First-principles data

clean (111) facet of Cu, reaction SiH2(NEt2)2 → C8H21N2Si* + H* (by C-H scission; SiH2(NEt2)2 = bis(diethylamino)silane), 1.48 nm² cell by r²SCAN+rVV10 -> C-H distance at the transition state (a bond that the reaction breaks) 1.75 Å, lower bound on the transition state's imaginary frequency 723 cm-1
the gas-phase reaction cyclo[CH(CH3)CH2CH2CH2CH2CH2] → cyclo[CH(CH3)CH2CH2CHCHCH2] + H2 by rev-vdW-DF2//PBE0-D3(BJ) (remark: not checked against measurements) -> reaction enthalpy at 298 K 108.0 kJ/mol
clean (110) facet of W, reaction [C2H3O2]* + HfCl4 → Cl* + [C2H3O2]HfCl3* at a full inhibitor layer of acetic acid (bound by AcOH → C2H3O2* + ½ H2; 7.4 per nm²), less one molecule per cell,, 1.48 nm² cell by r²SCAN+rVV10 -> Bader charge of the reacting W atom at the transition state 0.08 e, Bader charge of the reacting O atom at the transition state -1.27 e, Bader charge of the reacting Hf atom at the transition state 2.56 e, Bader charge of the reacting Cl atom at the transition state -0.67 e
atomic P adsorbed on Co/Si-terminated CoSi2(110) by RPBE//rev-vdW-DF2 (remark: the same calculation in rev-vdW-DF2 missed its lab check) -> formation energy (against PH3(g) and H2(g)) -0.84 eV
amorphous form of InGaZnO$_{4}$, O atom (neighbours Ga at 1.85 Å (which has 5 O), In at 2.08 Å (4 O), In at 2.10 Å (6 O); 3.79 Å from the defect) at an O vacancy (charge 0; the missing O was bonded to 3 In and 1 Ga; nearest metals In at 1.9 Å, In at 2.0 Å, In at 2.5 Å, Ga at 2.5 Å and Ga at 2.9 Å) by r²SCAN (remark: such values missed their lab check; a learned potential made the glass; the sign means little, as η is near 1) -> quadrupole coupling C_Q of ¹⁷O 3.11 MHz, field-gradient asymmetry η 0.87
a-InGaZnO (In:Ga:Zn = 3:1:1), O atom (bonded to 2 In and 2 Zn; 3.41 Å from the defect) at an O vacancy (charge 0; the missing O was bonded to 3 In and 1 Ga; nearest metals In at 1.7 Å, Ga at 1.7 Å, In at 2.6 Å, In at 2.8 Å and In at 3.5 Å) by r²SCAN (remark: not checked against measurements; a learned potential made the glass; with the core hole its sign may differ) -> initial-state O 1s binding-energy shift (relative to its element's mean in the defect-free film) 0.07 eV, initial-state O 1s binding-energy shift (relative to the same atom without the defect) -0.07 eV
SiO$_{2}$/GaN(1$\bar{1}$00) interface with a nearby nitrogen vacancy, 3.4 Å into the GaN from interface 2, at a site bonded to 4 Ga by r²SCAN (remark: one site in one model; one charge is only metastable; the same calculation in HSE06 missed its lab check) -> transition level above valence band of GaN (+2/+1) -0.03 eV, transition level above valence band of GaN (0/-1) 2.49 eV
reaction Mo(N(CH3)2)(NH3)* → Mo(N(CH3)2)(NH2)* + H* on Mo/N-terminated β-Mo2N(001) by rev-vdW-DF2 -> N-H distance in the transition state (breaking bond) 1.34 Å, magnitude of the transition state's imaginary frequency (rigid slab) 1143 cm-1, net Bader charge on the adsorbate in the transition state -0.33 e, zero-point correction to the forward barrier -0.17 eV
gas-phase reaction Al(N(CH3)2)2(CH3) → Al(N(CH3)2)2 + CH3 by optB88-vdW//PBE0-D3(BJ) (remark: not checked against measurements) -> reaction enthalpy at 298 K 331.7 kJ/mol
hcp Ru (50$\bar{5}$2)[1$\bar{2}$10] symmetric tilt grain boundary by r²SCAN -> radius of the largest interstitial hole, to the nearest nucleus 2.12 Å
an O vacancy holding one H in amorphous In-Ga-Zn oxide (In:Ga:Zn = 2:1:2), mean over sites, Fermi level at the conduction band minimum, against ½O2 and ½H2 by HSE06 (relaxed in HSE06) (remark: a learned potential made the glass; not checked against measurements; some of its traps are shallow in r2SCAN, and may ionise in a larger cell) -> formation energy (charge -1) 4.54 eV
(La + Mo)-doped rutile TiO$_{2}$ (8-f.u. cell, Ti sites substituted with 2 La and 1 Mo), lowest arrangement found, stress-free, space group P1, the ideal rutile cell's axes a ≤ b by PBEsol on r²SCAN+rVV10 geometries (remark: this method missed its lab check; the rutile cell is partly reconstructed) -> optical permittivity along a 5.15, optical permittivity along b 5.07, optical permittivity along c 5.39
gas-phase reaction CoCl2(AsH3) → CoCl2 + AsH3 by r²SCAN-D4//PBE0-D3(BJ) (remark: this method missed its lab check) -> bond dissociation enthalpy at 298 K 51.2 kJ/mol
H-covered Si(110), reaction BH3(g) + H* → BH2* + H2(g) (exchange with a surface group; the two bonds swap partners) at a surface Si atom, 1.25 nm² cell by r²SCAN+rVV10 (remark: not checked against measurements; a higher saddle may lie on the way; no saddle was found) -> activation barrier (from the adsorbed state) 0.87 eV
gaseous Zr2(C6H15NSi)2(NMe2)4 in the saturated vapor over solid Zr2(C6H15NSi)2(NMe2)4 (C6H15NSi has SMILES CC(C)(C)[Si](C)(C)[N-2]), molecular crystal, space group P21/c, 2 formula units per primitive cell by r²SCAN-D4//rev-vdW-DF2 (remark: the same calculation in rev-vdW-DF2 missed its lab check on differences between like compounds; melting and decomposition are ignored; this method overstates metal-organics' vapor pressures, on average over tenfold; a very soft mode may overstate the entropy and pressure) -> mole fraction (at the temperature where the vapor pressure is 1 Torr) 1
dissociative attachment process e + CF$_{3}$ → F + CF$_{2}$⁻ in the gas phase by ωB97M-V//ωB97X-D3(BJ) (remark: not checked against measurements) -> thermochemical threshold energy at 0 K 3.38 eV
organosilicate glass (SiCOH) with one methyl group to three Si (modelled as Si30C10O55H30), one CO2 molecule, at one cell's bottleneck, in a ring of 11 Si and 11 O atoms, centred 1.64 Å from the nearest atom of the undisturbed glass, closest contact O to H 2.38 Å by rev-vdW-DF2 on r²SCAN+rVV10 geometries (remark: not checked against measurements; the glass is a bond-switching model) -> barrier to permeation (highest point of the easiest path through the glass, relative to the free gas) 0.38 eV, barrier to diffusion (highest point of the easiest path through the glass, relative to the lowest site) 0.73 eV
PtSi (Pnma), free-standing 0.86 nm diameter [010] nanowire, 14 atoms per repeat, as Pt7Si7 by RPBE on rescaled r²SCAN geometries (remark: this method missed its lab check on elements' work functions; partly reconstructed from the ideal cut) -> work function 4.65 eV
H_i in a-In-Ga-Zn-O (In:Ga:Zn = 1:4:1), 174-atom sample no. 1, Fermi level at the conduction band minimum, against ½H2 by r²SCAN (remark: a learned potential made the glass; not checked against measurements; includes a lasting rearrangement of the glass) -> formation energy at the most stable site (charge -1, as a hydroxyl beside two trapped electrons) 0.33 eV
β-Si3N4(0001) with 6.0 NH2 and 6.0 NH per nm², band of the N-H stretch of weakly hydrogen-bonded NH bonded to two Si (one mode per cell) at the reacting site before the step N-HfCl3* + NH3 → N-HfCl2(NH2)* + HCl (earlier: HfCl4 binds at N-H and loses Cl as HCl), 1.5 nm² cell by r²SCAN+rVV10 (remark: such values missed their lab check in r2SCAN+rVV10) -> harmonic wavenumber 3366 cm-1, harmonic wavenumber with D in place of H 2459 cm-1
LiSr$_{2}$Ge$_{3}$ (Fmmm, No. 69), r2SCAN structure, axes a < b < c by PBEsol + Boltzmann transport with a constant mean free path (remark: the same calculation in r2SCAN missed its lab check; the mean Hall coefficient's sign depends on the scattering that is assumed; so anisotropic that a polycrystal's value can lie far from the mean) -> ordinary weak-field Hall coefficient at 295 K (negative if electron-like) (field along a) -17.6 ×10⁻¹⁰ m³/C, ordinary weak-field Hall coefficient at 295 K (negative if electron-like) (field along b) -39.7 ×10⁻¹⁰ m³/C, ordinary weak-field Hall coefficient at 295 K (negative if electron-like) (field along c) 4.71 ×10⁻¹⁰ m³/C, ordinary weak-field Hall coefficient at 295 K (negative if electron-like) (averaged over directions) -17.5 ×10⁻¹⁰ m³/C
gaseous ZrF3Cl, name: chlorotrifluorozirconium by ωB97X-D3(BJ) -> Zr-F distance (center to ligand) 1.893 Å, Zr-Cl distance 2.339 Å, Cl-Zr-F angle 110 degrees, F-Zr-F angle 109 degrees
the reaction Rh(CH2CHCH2)3(g) + Al(CH3)3(g) → RhAl(s) + 2 CH3CHCH2(g) + 3 C2H4(g) by rev-vdW-DF2 (remark: this method missed its lab check, putting depositions too far uphill) -> electronic reaction energy -1.86 eV, reaction free energy with each gas at 1 bar (200 °C) -4.00 eV, reaction free energy with each gas at 1 bar (300 °C) -4.43 eV, reaction free energy with each gas at 1 bar (400 °C) -4.85 eV
pre-fluorinated monoclinic HfO$_{2}$($\bar{1}$11) (rearranged, F-bearing) that has lost 1.5 O/nm² and gained 2 F in place of each lost atom, 1.31 nm² cell by r²SCAN+rVV10 (remark: a rebuilt layer, which a real surface needn't reach) -> highest occupied level of the slab's upper half (relative to vacuum) -10.17 eV, lowest unoccupied level of the slab's upper half (relative to vacuum) -4.63 eV